First-principles data

| Formula | Space group | Method | Result |
|---|---|---|---|
| FrK3H4 | I4/mmm | r²SCAN+rVV10 | atomic volume 25.6 A^3/atom |
| tetragonal Rb₂NaAsCl₆ | I4/m, #87 | r²SCAN+rVV10 | CBM effective mass 0.75 m0 |
| CsAuBr6 | P-1 | r²SCAN+rVV10 | average atomic basin volume of cesium from Bader analysis 37.2 Å³; average atomic basin volume of gold from Bader analysis 21.8 Å³; average atomic basin volume of bromine from Bader analysis 35.0 Å³ |
| hexagonal KVBr₃ | P6₃/mmc, #194 | r²SCAN+U+rVV10 | V quadrupolar coupling magnitude 0.328 MHz; highest nuclear quadrupole resonance frequency of vanadium 0.070 MHz; Vzz at the Br nucleus -11.9 ×10²¹ V/m²; Br-site field-gradient asymmetry parameter 0.56; Br quadrupolar coupling magnitude 88.6 MHz; highest nuclear quadrupole resonance frequency of bromine 46.5 MHz |
| cubic VMn₂Ru | F-43m, #216 | r²SCAN+SOC | orbital moment of V for a-axis magnetisation -0.017 μ_B; orbital moment of Ru for a-axis magnetisation 0.025 μ_B |
| monoclinic ordered K₀.₇₅Na₀.₂₅Si | P2₁/c, #14 | hybrid DFT (HSE06) | computed bandgap 1.74 eV |
| KCdP | P4/nmm | r²SCAN+SOC | spin splitting of the valence band 0.00 meV; valence-band linear Rashba/Dresselhaus spin-splitting coefficient 0.00 eV Å; conduction-band spin splitting 0.00 meV; conduction-band spin-splitting constant α 0.00 eV Å |
| tetragonal CaFeAgP | P4/nmm, #129 | DFT (r2SCAN) | net magnetic moment μ 0.00 μB/atom |